Compound; Space group; Case; Functional; Remark; Result
TiMnRu2; Fm-3m; (211) surface; r2SCAN; -; vacuum work function 4.07 eV
tetragonal NbWCo2; P4/nmm; -; r2SCAN; -; "density ρ 11.66 g/cm^3; energy relative to the most stable decomposition products 70 meV/atom; cohesive energy 5.96 eV per atom; electronic DOS g(EF) 0.48 per eV per atom"
hexagonal Th3SeS2; P-6m2; -; r2SCAN; the magnetic order is undecided; magnetic moment 0.06 μ_B/atom
monoclinic Ag2RhHfO5; P2_1; -; r2SCAN; the magnetic order is undecided; "largest local moment 0.70 μ_B; Js 0.03 T; abs(P(EF)) 11 %; FM stabilisation energy against the most favourable competing order -6 meV per magnetic atom"
triclinic Mg2V2(PO4)2(OH)F; P-1; -; r²SCAN+U; -; magnetic moment 0.00 μ_B/atom
trigonal Cu2TaO3; P-31m; -; r2SCAN; -; magnetic moment 0.00 μ_B/atom
BiFeMoSbO7; Cc; -; r²SCAN+rVV10; -; "density ρ 6.80 g/cm^3; energy relative to the most stable decomposition products 62 meV/atom; cohesive energy 4.96 eV per atom"
hexagonal MnNiGa; P63/mmc; (10-13) surface; r2SCAN; -; surface energy per unit area 1.61 J/m²